Mg2Ir5SiB2 (P4/mbm) (r2SCAN structure) was studied in DFT-r2SCAN, where its product ρλ of resistivity and mean free path (constant mean free path, along a) equals 35.2 ×10⁻¹⁶ Ω m², its product ρλ of resistivity and mean free path (constant mean free path, along c) equals 16.9 ×10⁻¹⁶ Ω m² and its product ρλ of resistivity and mean free path (constant mean free path, from the conductivity's mean over directions) equals 25.9 ×10⁻¹⁶ Ω m². an overlayer of N(CH3)2 on Si-terminated NbSi2(10-12) (surface cell area 1.53 nm²) was studied in RPBE//rev-vdW-DF2 (remark: not checked against measurements; the surface itself rearranges), where its mean formation energy per adsorbate (4.6 per nm², against CH4(g), NH3(g) and H2(g)) equals 2.36 eV, its mean formation energy per adsorbate (5.2 per nm², against CH4(g), NH3(g) and H2(g)) equals 2.61 eV and its mean formation energy per adsorbate (5.9 per nm², against CH4(g), NH3(g) and H2(g)) equals 2.89 eV. Within scalar-relativistic LDA, the isolated neutral Sc–Br diatomic system (collision treated classically, repulsive wall only, lowest state found, as a function of relative translational energy) (remark: not checked against measurements) is found to have a momentum-transfer cross section (at 100 eV) of 4.05 Å², a momentum-transfer cross section (at 300 eV) of 2.42 Å², a momentum-transfer cross section (at 1000 eV) of 1.19 Å² and a momentum-transfer cross section (at 3000 eV) of 0.585 Å². The band of the Si-H stretch of SiH bonded to three Si (one mode per cell) at the reacting site before the step Si-H* + SiMe3(NMe2) → Si-SiMe3* + HNMe2 on H/Si(100)-(2×1) at 1 ML coverage (one H on each dimerized Si) (cell area 1.2 nm²) was studied in DFT-PBEsol, where its harmonic wavenumber equals 2095 cm-1. Within r2SCAN+rVV10//rev-vdW-DF2, the H-transfer step from adsorbed CHCHCHCHCHO to the Cu(111) surface, CHCHCHCHCHO* → CHCHCHCCHO* + H* (remark: not checked against measurements) is found to have a reaction energy (each species adsorbed separately) of 0.52 eV. Within ωB97M-V//ωB97X-D3(BJ), the ligand-exchange pathway from TaCl5 + SiH2Cl2 to TaHCl4 + SiHCl3 in the gas phase is found to have a Eckart tunneling factor at the highest transition state (100 °C) of 1, a Eckart tunneling factor at the highest transition state (200 °C) of 1, a Eckart tunneling factor at the highest transition state (300 °C) of 1 and a Eckart tunneling factor at the highest transition state (400 °C) of 1. A potassium dopant on an yttrium site (K_Y) in cubic Y2O3 (Ia-3) (substitutional site 8a, coordination number 6 with O ligands, mean bond length at the site 2.28 Å) was studied in DD-RSH-CAM, where its distance from the K atom to its nearest neighbour, O (charge +2) equals 2.51 Å, its displacement of the K atom from the lattice site (charge +2) equals 0.14 Å, its distance from the K atom to its nearest neighbour, O (charge +1) equals 2.42 Å, its displacement of the K atom from the lattice site (charge +1) equals 0.73 Å, its distance from the K atom to its nearest neighbour, O (charge -1) equals 2.55 Å and its displacement of the K atom from the lattice site (charge -1) equals 0.06 Å. a free-standing (111) slab of polar orthorhombic (Pca21) ZrO2 with 2 cation layers (P_s along c, 1 × (F⁻ adsorbed on the + face, F replacing O on the − face) per cell of area 46 Å²) was studied in HSE06 on r2SCAN+rVV10 geometries (remark: not checked against measurements; the k-mesh can miss a band edge), where its ionisation energy (polarization's positive face) equals 8.34 eV, its ionisation energy (polarization's negative face) equals 7.71 eV, its electron affinity (polarization's positive face) equals 3.00 eV, its electron affinity (polarization's negative face) equals 2.37 eV and its theoretical band gap (counting any surface states) equals 5.34 eV. Within PBEsol ΔSCF on r2SCAN+rVV10 geometries, a Cl atom (bonded to Al; one of 5 alike) of intact adsorbed Al2Cl6 on hydroxylated α-cristobalite SiO2(101) (single silanols, 4.9 OH/nm²) (adsorbate coverage of 0.61 per nm²) (remark: not checked against measurements; partly dissociated, with a bond stretched by over 18%; at best metastable, as a reacted form is lower) is found to have a core-level Cl 2p3/2 binding-energy shift (relative to Cl bonded to Al in gaseous Al2Cl6) of -0.95 eV. Within ωB97M-V//ωB97X-D3(BJ), gaseous ClO3 (name: chlorine trioxide) is found to have a O 2p share of the extra electron's orbital in the relaxed anion of 72 %, a Cl 3p share of the extra electron's orbital in the relaxed anion of 13 %, a Cl 3s share of the extra electron's orbital in the relaxed anion of 8 %, a share of the extra electron's orbital in the relaxed anion that lies outside the free atoms' occupied shells of 7 % and a root-mean-square radius of the extra electron's orbital in the relaxed anion of 1.6 Å. Within r2SCAN-D4//PBE0-D3(BJ), the gas-phase reaction Al(iPr-amd)(C2H5)2 → AlH(iPr-amd)(C2H5) + C2H4 (iPr-amd: N,N'-diisopropylacetamidinate) (remark: the same calculation in ωB97M-V missed its lab check on main-group barriers) is found to have an activation enthalpy at 298 K (one step) of 196.2 kJ/mol. gaseous HfCl3(OH) (name: trichloro(hydroxo)hafnium) was studied in PBE0-D3(BJ)//ωB97X-D3(BJ) (remark: not checked against measurements), where its vertical ionization energy equals 11.18 eV, its adiabatic ionization energy equals 10.88 eV, its adiabatic electron affinity equals 0.64 eV and its anion vertical detachment energy equals 2.15 eV.